{"compound": "Ag₂GaAlS₄ (110) surface", "space_group": "#82", "system": "terminated by S over AgAl, from the bulk band edges", "method": "r2SCAN meta-GGA", "E_vac − E_CBM [eV]": 4.2}
{"compound": "lanthanum(III) phosphate (LaPO₄)", "space_group": "#14", "system": "(001) slab, terminated by O over 2 O, from the bulk band edges", "method": "HSE06 hybrid DFT", "E_vac − E_CBM [eV]": 1.0}
{"compound": "Cs3SbS4·H2O", "space_group": "P21/c", "system": "(100) surface, ending in S over Cs, from the bulk band edges", "method": "HSE06 hybrid DFT", "E_vac − E_CBM [eV]": 2.4}
{"compound": "rhombohedral K₂Sn₂O₃ (0001) surface", "system": "terminated by half a plane of K over Sn, from the bulk band edges", "method": "r2SCAN meta-GGA", "E_vac − E_CBM [eV]": 1.2}